First-principles data

According to r2SCAN+rVV10, a surface Si atom (bonded to 4 Ni and Si, and to C of the adsorbate; 0.2 Å above the adsorbate-free surface's top heavy atom; one of 3 alike) beside intact adsorbed aniline on bare Pnma-NiSi(010) (shortest cell edge along b) (areal coverage of 0.89 per square nanometer) (remark: the thin slab distorts; the surface is metastable, as it has a lower form) has a shortest Si–Ni bond length of 2.33 Å, a longest Si–Ni bond length of 2.52 Å, a Si–Si bond length of 2.45 Å and a Si–C bond length to the adsorbate of 2.05 Å.